[MACE-MPA-0+D3(BJ) (machine-learned potential)] ScAl3O6 [R-3], on the lattice of GaAl3O6: c44 = 90.67 GPa
[GGA-PBE] Cd4SSe2Te [P3m1]: c44 = 12.10 GPa, νH = 0.354, polycrystalline P-wave velocity = 3.441 km/s, polycrystalline shear wave velocity = 1.634 km/s, θD from elastic constants = 175.4 K
[PET-OMat-S+D3(BJ) (machine-learned potential)] rhombohedral ZnGeN₂ [R3m]: c44 = 69.22 GPa
[GFN1-xTB (tight binding)] trigonal InGaAlP₃ [P3m1]: c44 = 29.27 GPa